DFT results

HSE gives ZnSiF6 (P-31c) a computed bandgap of 8.45 eV.
r²SCAN+rVV10 predicts that the sodium uranium hafnium telluride Na₂UHf₂Te₆ (C2/m, no. 12) has a magnetic moment on the uranium atom of 2.62 Bohr magnetons and a magnetic moment on the hafnium atom of 0.19 Bohr magnetons.
r²SCAN predicts that the Ni-Pd compound NiPd₃ (I4/mmm, no. 139) has a magnetization of 0.42 T and a spin polarization P at the Fermi energy of -65 %.
r²SCAN gives Am2Ti2O5S2 (I4/mmm) an elastic constant C11 of 252 GPa, an elastic constant C12 of 86.5 GPa, an elastic constant C13 of 94.0 GPa, an elastic constant C33 of 172 GPa, an elastic constant C44 of 47.2 GPa and an elastic constant C66 of 109 GPa.
r²SCAN+rVV10 predicts that KNaTeCl₆ (P312, no. 149) has a 3p-projected electron count per K site in the occupied bands of 6.0, a normalized first moment of the occupied K 3p projected density of states about the VBM of -11.74 eV, a 5s-projected electron count per Te site in the occupied bands of 2.0, a normalized first moment of the occupied Te 5s projected density of states about the VBM of -10.30 eV, a 5p-projected electron count per Te site in the occupied bands of 2.5 and a 3p-projected electron count per Cl site in the occupied bands of 5.5.
r²SCAN predicts that the manganese indium tin sulfide MnIn₄SnS₈ (R3m, no. 160) has a g(EF) of 0.077 per eV per atom.
r²SCAN predicts that the Tb-Tl compound Tb₃Tl₅ (Cmcm, no. 63) has a ρλ along the worst axis of 26.7 ×10⁻¹⁶ Ω m².
r²SCAN predicts that CaLa2Pd4Ge3 (P-4m2) has a width of the hyperbolic frequency range of 0.00 eV and an interband ε2 averaged over 800–2500 nm of 30.
r²SCAN+rVV10 predicts that C₆H₁₀N₃O₁₁P₂Tb (C2/c, no. 15) (remark: 4f levels left out) has a dE_g/dP of -119 meV/GPa, a computed volume deformation potential of the band gap aV of 3.88 eV, a computed change in the smallest direct energy gap per unit volumetric strain of 3.16 eV and a bulk modulus of elasticity of 32.7 GPa.
r²SCAN predicts that Sc8As3NS3 (R-3m) has an absorption cross section per unit volume of a small sphere in water from 400 to 700 nm of 15 μm²/μm³ and an absorption cross section per unit volume of a small sphere in water from 700 to 1350 nm of 13 μm²/μm³.
r²SCAN+U shifted to the HSE06 gap gives the barium cobalt niobium oxide Ba₂CoNbO₆ (I4/mmm, no. 139) a computed offset of the absorption onset above the band gap of 0.07 eV, a threshold energy for direct absorption of 10 per micrometer of 2.86 eV, a direct absorption coefficient at 589 nm of 0.00 per μm and an ideal solar cell efficiency η (thickness L = 0.5 μm, direct absorption) of 9.4 %.
r²SCAN gives the La-Y-Pt compound La₃YPt₈ (R3m, no. 160) a width of the hyperbolic frequency range of 0.00 eV and an interband ε2 averaged over 800–2500 nm of 46.